Computed values

r2SCAN+rVV10 gives Hf(NMe2)4 adsorbed on GaN(0001), with H on three in four of the top Ga atoms (coverage 0.95 per nm², intact) (remark: not checked against measurements; the slab has an unscreened polarization field; a bond of the surface opens) an adsorption energy (negative if bound) of -2.79 eV.
r2SCAN+rVV10 predicts that a surface Rh atom (bonded to 9 Rh, and to C of the adsorbate; 0.1 Å above the adsorbate-free surface's top heavy atom; one of 2 alike) beside intact adsorbed HfCp(NMe2)3 on Rh(111) (clean surface) (coverage 1.01 per nm²) (remark: partly dissociated, with a bond stretched by over 18%) has a shortest bond length Rh-Rh of 2.66 Å, a longest bond length Rh-Rh of 2.76 Å and a bond length Rh-C (to the adsorbate) of 2.19 Å.
r2SCAN meta-GGA gives an In atom (bonded to 4 O and 1 H; to 5 O without the defect; 2.02 Å from the defect) at an O vacancy holding two H (charge +2; as one H on metal and a hydroxyl; the missing O was bonded to 2 In and 2 Zn; nearest metals In at 2.1 Å, In at 2.1 Å, Zn at 2.2 Å, Zn at 2.5 Å and Ga at 3.4 Å) in InGaZnO4 quenched into the amorphous state at 3 K ps⁻¹ (remark: not checked against measurements; a learned potential made the glass; without the cell's charged background, about 0.2 eV higher per unit of positive charge; with the core hole its sign may differ) an initial-state In 1s binding-energy shift (relative to its element's mean in the defect-free film) of 0.63 eV and an initial-state In 1s binding-energy shift (relative to the same atom without the defect) of 0.66 eV.
HSE06 on r2SCAN+rVV10 geometries gives 2H-phase MoS2 (P63/mmc) with 4.17% Hf-for-Mo substitution (dopant concentration 7.7×10²⁰ cm⁻³) (bulk layered crystal, periodic array of neutral dopants, at the undoped r2SCAN+rVV10 lattice, no spin-orbit coupling) (remark: not checked against measurements; the valence band edge is ill-defined) a shift on doping of the lowest level into which the valence band edge splits of -0.651 eV, a spectral weight of the lowest level into which the valence band edge splits of 16 %, a shift on doping of the second-lowest level into which the valence band edge splits of 0.249 eV and a spectral weight of the second-lowest level into which the valence band edge splits of 82 %.